B6CaCrV in Imm2 was studied in r2SCAN, where its bulk elastic modulus equals 214 GPa.
Within MACE-MPA-0 (machine-learned potential), LaYCrN4 in P21/m is found to have an enthalpy of formation of -1.19 eV atom⁻¹.
Within LDA, H_i[0] in AsSU in P4/nmm (24-atom supercell, elemental reference states) is found to have an E_f of 0.61 eV.
the AuFePt2 (11-20) surface in R-3m (film thickness 5.5 Å) was studied in r2SCAN, where its calculated Eg equals 0.00 eV.
Within r²SCAN+SOC, B_N in marcasite-type N2Ru (1/16 substitution) is found to have a mean density of states in a window of roughly ±0.4 eV centred on EF of 0.414 states/eV per atom.
V_Ti[0] (site 1 of 5) in InSn3Ti12 in Pmmm (32-atom supercell, elemental reference states) was studied in r2SCAN, where its E_f equals 1.72 eV.
Within PBEsol, V_Au[0] in Al3AuSi2Y3 in P31m (54 atoms per supercell) is found to have a mean density of states in a window of roughly ±0.4 eV centred on EF of 0.430 states/eV per atom.
GeSnTe2 in Cmcm was studied in HSE06, where its calculated Eg equals 0.00 eV.
Within PBEsol+D3(BJ), orthorhombic CaO3Pb (remark: doubtful: it includes the strain energy of another functional's geometry) is found to have an enthalpy of formation of -1.96 eV atom⁻¹.
HfZr2Se3Te3 in Cm was studied in r²SCAN+D3(BJ), where its enthalpy of formation equals -1.29 eV atom⁻¹.
Within GAM, Y_Sc in AlIrSc2 in Fm-3m (1/16 substitution) (remark: doubtful: it includes the strain energy of another functional's geometry) is found to have a substitutional energy of 0.64 eV.
A slab model of the (100) surface of Cu2Si2Yb (thickness: approx. 8 Å) was studied in HSE06, where its calculated Eg equals 0.00 eV.
Cd_Al (site 2 of 3) in Al3AsP2 in Cmc21 (1/36 substitution) was studied in r²SCAN+rVV10 (remark: doubtful), where its substitutional energy equals 2.01 eV.
Within r2SCAN, Se_Sb (site 4 of 5) in Ga6PSb5 in P3m1 (1/15 substitution) is found to have a calculated energy separation between the highest filled and lowest empty states of 0.000 eV.
Within SevenNet-l3i5 (machine-learned potential), Cs2ScAgF6 in Fm-3m is found to have a bulk elastic modulus of 41 GPa.
V2B3 in Cmcm was studied in PBEsol, where its calculated Eg equals 0.00 eV.